First-principles data

formula  space group  system  theory  remark  result
Ti<sub>2</sub>TaCu<sub>6</sub>  #191  (10-10) slab, 12.6 Å film  HISS  doubtful: it includes the strain energy of another functional's geometry  surface energy 2.22 J/m²
Mg5ZnO6  P-3m1  neutral Mg vacancy (site 2 of 3), 48-atom cell, from the pure elements  r2SCAN meta-GGA  -  formation energy 9.06 eV